First-principles data

Q: What does RPBE ΔSCF on r²SCAN+rVV10 geometries give for a C atom (in a molecule with no bond to the surface; bonded to 3 C and Ru; one of 2 alike) of intact adsorbed Ru(EtCp)2 on Ru(0001) fully covered with fcc-site H (adsorbed at an areal density of 0.99/nm²) (remark: not checked against measurements; the hole is probably overscreened in this small cell)?
A: The core-level C 1s binding-energy shift (relative to C bonded to 3 C and Ru in gaseous Ru(EtCp)2, after adding the adsorbate-free surface's work function) is -0.73 eV.

Q: What does r²SCAN ΔSCF on r²SCAN+rVV10 geometries give for a C atom (bonded to 3 H and Si; one of 3 alike) of intact adsorbed SiHMe3 on fluorinated monoclinic HfO2(-111), with 18.3 F per nm² (coverage 0.76 per nm²) (remark: not checked against measurements; the surface is metastable, as it has a lower form; a bond of the surface opens)?
A: The core-level C 1s binding-energy shift (relative to C bonded to 3 H and Si in gaseous SiHMe3) is -0.12 eV, the initial-state part of the C 1s shift (relative to C bonded to 3 H and Si in gaseous SiHMe3) is 0.91 eV and the final-state (screening) part of the C 1s shift (relative to C bonded to 3 H and Si in gaseous SiHMe3) is -1.03 eV.

Q: What does PBEsol ΔSCF on r²SCAN+rVV10 geometries give for a C atom (bonded to H and 2 C, and to Si of the surface) of intact adsorbed RuCp2 on bare NiSi(010), in the setting Pnma, whose b is the shortest axis (coverage 0.89 per nm²) (remark: not checked against measurements; the thin slab distorts; the surface is metastable, as it has a lower form; partly dissociated, with a bond stretched by over 18%)?
A: The core-level C 1s binding-energy shift (relative to C bonded to H, 2 C and Ru in gaseous RuCp2, after adding the adsorbate-free surface's work function) is -1.09 eV.

Task: estimate the HSE06 ΔSCF on r²SCAN+rVV10 geometries result for a C atom (in C2H3O2, which has no bond to the surface; bonded to 2 O and C) of reacted acetic acid (split into C2H3O2 (with no bond to the surface) and H (on N)) on GaN(10-10), with one NH2 on each top Ga and one H on each top N (coverage 1.01 per nm²) (remark: not checked against measurements; other products may be lower).
Answer: core-level C 1s binding-energy shift (relative to C bonded to 2 O and C in gaseous AcOH) -3.18 eV